Computed values

* freestanding (111)-oriented Hf0.5Zr0.5O2 thin film 5 cation layers thick, cut from the ferroelectric orthorhombic Pca2_1 phase, Ps along c, interleaved Hf and Zr atomic layers, double-sided H2O adsorption, 2 per side per 45 Å² cell: LDA on r2SCAN+rVV10 geometries (remark: not checked against measurements; sensitive to the arrangement of H) vacuum-level shift on going from the negatively to the positively polarised face -1.31 eV
* freestanding (111)-oriented ZrO2 thin film 3 cation layers thick, cut from the ferroelectric orthorhombic Pca2_1 phase, c-axis polarization, per 46 Å² cell: 1 extra OH⁻ on the positive side, 1 extra H⁺ on the negative side: LDA on r2SCAN+rVV10 geometries (remark: not checked against measurements; sensitive to the arrangement of H) vacuum-level shift on going from the negatively to the positively polarised face 0.33 eV
* a free-standing (001) film of 6 cation layers cut from polar orthorhombic (Pca21) HfO2, polar axis c, with 3 H2O taken up on each face per 26 Å² cell, faces named by its polarization as cut: PBEsol on r2SCAN+rVV10 geometries (remark: not checked against measurements; the film left that phase as it relaxed, and what it became depends on the search; some molecules are loosely bound and turn easily; sensitive to the arrangement of H) vacuum-level shift on going from the negatively to the positively polarised face -1.27 eV